Simulation summary

Task: estimate the HSE06 hybrid DFT result for zinc incorporated on the aluminum sublattice neighboring zirconium incorporated on the aluminum sublattice in α-aluminum(III) oxide [No. 167] (in its lowest form at each charge) (remark: the supercell may bias an open shell's anisotropy; not checked against measurements).
Answer: change in defect formation energy at -1.5% volumetric strain under hydrostatic deformation, charge state -1, Fermi level at the VBM 439 meV, change in defect formation energy at +1.5% volumetric strain under hydrostatic deformation, charge state -1, Fermi level at the VBM -429 meV, ΔE_form (-2% biaxial strain, (001) plane, q = -1, EF at VBM) 903 meV, ΔE_form (+2% biaxial strain, (001) plane, q = -1, EF at VBM) -1111 meV, formation energy at -1% strain under [100] uniaxial stress relative to the unstrained crystal, charge state -1, energetically most favourable orientation, Fermi level at the valence band maximum 140 meV and formation energy at +1% strain under [100] uniaxial stress relative to the unstrained crystal, charge state -1, energetically most favourable orientation, Fermi level at the valence band maximum -223 meV

Q: What does LAK on r2SCAN geometries give for an O atom (bonded to 1 Ga and 2 Zn at 1.84 to 1.91 Å) in In-Ga-Zn oxide (amorphous, 1:4:1 metal atomic ratio) (defect-free, quenched sample 8) (remark: such values missed their lab check; a learned potential made the glass)?
A: The ¹⁷O quadrupole coupling C_Q (eQV_zz/h) is 4.25 MHz.

Q: What does harmonic transition-state theory on optB88-vdW//rev-vdW-DF2 give for the reaction Ru(EtCp)(dmpd)* → Ru(dmpd)* + (EtCp)* on Ru(0001) precovered with 7.5 NH per nm² (1.59 nm² cell, dmpd: 2,4-dimethylpentadienyl) (remark: the same calculation in rev-vdW-DF2 missed its lab check on clean surfaces' barriers; the layer has a lower arrangement that the search missed; DFT didn't follow the whole path; may be too fast, as any rise to the separated fragments isn't counted)?
A: The base-10 logarithm of the forward reaction rate constant in s⁻¹ at 200 °C is -1.9, the base-10 logarithm of the forward reaction rate constant in s⁻¹ at 300 °C is 0.9, the base-10 logarithm of the forward reaction rate constant in s⁻¹ at 400 °C is 2.9 and the decadic logarithm of the reactive sticking coefficient at 300 °C in the absence of blocking by the layer is -7.8.

Q: What does r2SCAN meta-GGA give for an In atom (bonded to 5 O; 3.87 Å from the defect) at an O vacancy holding one H (charge -1; as H on metal; the missing O was bonded to 2 In, 1 Ga and 1 Zn; nearest metals In at 2.1 Å, Zn at 2.1 Å, Ga at 2.3 Å, In at 2.9 Å and Ga at 3.4 Å) in amorphous In-Ga-Zn oxide (In:Ga:Zn = 2:3:1) (remark: such values missed their lab check, which had only other elements; a learned potential made the glass; it may ionize in a larger cell; metals trap two of the electrons, and in HSE06 such forms are almost never as stable as charge +1)?
A: The indium-115 quadrupolar coupling C_Q is 194 MHz and the EFG asymmetry parameter η is 0.27.

Task: estimate the rev-vdW-DF2 result for Zn in place of one Ni atom 4.3 Å below the Al-terminated NiAl(100) surface.
Answer: perpendicular height of zinc measured from the outermost atoms of the clean surface -4.23 angstrom, Zn off-centering distance 0.07 angstrom, nearest-neighbor Zn–Al distance 2.58 angstrom, nearest-neighbor Zn–Ni distance 2.76 angstrom, Bader charge of the zinc atom -0.91 e and greatest distance moved by a host atom 0.16 angstrom

Q: What does r2SCAN+rVV10 give for the band of the antisymmetric deformation of CH3 bonded to C (4 modes per cell) at the reacting site after the step Ru(dmbd)(CO)3 → Ru(dmbd)(CO)2* + CO* (dmbd = 2,3-dimethylbutadiene) on clean W(110) (1.1 nm² cell) (remark: not checked against measurements; the product may have lower forms)?
A: The out-of-plane IR intensity per cell is 9.2 km/mol.

Q: What does r2SCAN meta-GGA give for an O atom (bonded to 1 In and 3 Zn; 3.09 Å from the defect) at two interstitial H from a split H2 (charge 0; as one H on metal and a hydroxyl; the metals nearest to either H are Zn at 1.7 Å, Zn at 1.7 Å, Zn at 2.3 Å, Zn at 2.4 Å and Zn at 2.6 Å) in amorphous In-Zn oxide (In:Zn = 1:5) (remark: not checked against measurements; a learned potential made the glass; with the core hole its sign may differ)?
A: The O 1s BE shift (initial state only) vs. mean O BE of the defect-free film is -0.17 eV and the O 1s BE shift (initial state only, same atom, defective minus pristine) is -0.30 eV.

Task: estimate the r2SCAN molecular dynamics result for one impact of a neutral 25 eV Xe atom on bromine-terminated silicon (100) in the 2×1 reconstruction (one Br at each end of every dimer) (incident along the normal, aimed at a point 0.1 Å from the highest Si atom, on a line that passes 0.77 Å from Br 2.1 Å above the top and 0.10 Å from Si at the top, slab at 0 K, depths below the host's highest atom, negative above it) (remark: one trajectory, not a mean).
Answer: projectile depth position (t = 66.7 fs) -3.15 angstrom, projectile depth position (t = 94.6 fs) -2.68 angstrom, projectile depth position (t = 219.3 fs) -1.54 angstrom, projectile depth position (t = 345.3 fs) -2.01 angstrom, projectile depth position (t = 513.3 fs) -3.77 angstrom and projectile depth position (t = 633.3 fs) -5.47 angstrom

Q: What does r2SCAN meta-GGA give for sulfur incorporated on the oxygen sublattice neighboring titanium incorporated on the hafnium sublattice in monoclinic hafnium(IV) oxide (in its lowest form at each charge) (remark: the supercell may bias an open shell's anisotropy; not checked against measurements)?
A: The lowest principal value of the force dipole tensor at defect charge q = -2, Fermi level at the top of the valence band (positive when it dilates the crystal) is -1.2 eV, the elastic dipole tensor, middle principal component, q = -2, EF at VBM, positive if the defect expands the lattice is 10.6 eV and the P1 in the -2 charge state for EF = Ev (elastic dipole principal values ordered P1 ≥ P2 ≥ P3, positive for dilatation of the crystal) is 21.1 eV.

Task: estimate the RPBE ΔSCF on r2SCAN+rVV10 geometries result for an N atom (in C6H18N3Ti; bonded to 2 C and Ti, and to Ta of the surface; one of 2 alike) of the adsorbed product of the step Ti(NMe2)4 → Ti(NMe2)3* + NMe2* on clean Ta(110) (coverage 0.81 per nm²) (remark: not checked against measurements; the product may have lower forms).
Answer: N 1s binding energy shift with respect to N bound to 2 C and one Ti in gas-phase TDMAT (work function of the adsorbate-free surface added) 0.49 eV

Q: What does optB88-vdW//rev-vdW-DF2 give for the reaction Si3H8* → SiH3SiH2SiH2* + H* on Si-terminated CoSi2(111) precovered with 4.0 (Cp) per nm² (1.49 nm² cell) (remark: the same calculation in rev-vdW-DF2 missed its lab check on clean surfaces' barriers; the layer has a lower arrangement that the search missed; the clean surface's cell may differ in width; the clean surface's value is doubtful)?
A: The transition-state destabilization relative to the clean surface, both energies referenced to the gas (positive = less stable) is 0.87 eV.

Task: estimate the HSE06 hybrid DFT result for an O vacancy with added H near the Al2O3/4H-SiC(0001) interface (0.8 Å into the amorphous Al2O3 from interface 1, the Si face, (0001), of 4H-SiC against Al2O3) (remark: one site in one model; includes a wider rearrangement of the stack; involves a charge that breaks a bond of the interface's own; not checked against measurements).
Answer: binding energy (positive if bound) relative to interstitial H 4.6 Å into the amorphous Al2O3 (Fermi level at mid-gap of 4H-SiC) -0.03 eV and binding energy (positive if bound) relative to interstitial H 4.6 Å into the amorphous Al2O3 (Fermi level at the CBM of 4H-SiC) -2.53 eV

Task: estimate the HSE06 ΔSCF on r2SCAN+rVV10 geometries result for a C atom (bonded to 3 H and C; one of 4 alike) of intact adsorbed Si(OEt)4 on bare GaAs(110) surface (coverage 0.74 per nm²) (remark: not checked against measurements).
Answer: C 1s core-level shift (CLS) relative to C bonded to 3 H and C in gas-phase Si(OEt)4 -0.01 eV

Q: What does r2SCAN with semicore states give for an O atom (bonded to 1 In, 1 Ga and 1 Zn at 1.81 to 2.13 Å) in amorphous In-Ga-Zn oxide (In:Ga:Zn = 3:2:1) (defect-free, quenched sample 7) (remark: such values missed their lab check; a learned potential made the glass)?
A: The ¹⁷O quadrupole coupling C_Q (eQV_zz/h) is 4.86 MHz.

Q: What does HISS give for nitrogen in an interstitial position in ordered Hf0.5Zr0.5O2 [No. 7] (net spin 1 μB at charge +4 and 0 μB at charge +3, in a metastable form at charge +4) (remark: one charge is never the lowest (negative U))?
A: The mass-weighted displacement ΔQ between charge states +4 and +3 is 3.47 amu^½ Å and the largest atomic displacement between the +4 and +3 charge states is 0.17 angstrom.

Q: What does DD-r2SCAN give for carbon incorporated on the silicon sublattice neighboring hafnium incorporated on the silicon sublattice in β-trisilicon tetranitride [No. 176] (net spin 1 μB at charge -1 and 0 μB at charge -2) (remark: it has rearranged away from the named sites; the carrier changes its orbital on the way; one vibration describes it poorly; from an extrapolated curve; such barriers missed their lab check, and real ones can be far lower)?
A: The classical hole-capture energy barrier from the crossing of the configuration-coordinate curves, initial charge -2 is 0.52 eV.